Computed values

Compound  Case  Method  Remark  Core-level Ru 3d5/2 binding energy (from the Fermi level, calibrated to one measured line) [eV]  Core-level Ru 3d5/2 binding-energy shift (relative to the substrate's own line) [eV]
O-precovered Ru(0001) (0.25 ML, hcp sites, 2×2)  surface Ru atom (bonded to H, O and 9 Ru; 1.1 Å below the adsorbate-free surface's top heavy atom; one of 2 alike) beside reacted SiH2(NHtBu)2 (split into C8H20N2Si (on O and Ru) and 2 × H (on Ru)), coverage 0.57 per nm²  RPBE ΔSCF on r²SCAN+rVV10 geometries  its lab check passed, but had no case like this; other products may be lower  279.95  -0.05